First-principles data

Task: estimate the MACE-MPA-0 (machine-learned potential) result for rhombohedral O4 S3 Te1 Zr4 (space group R3).
Answer: bulk elastic modulus 117 GPa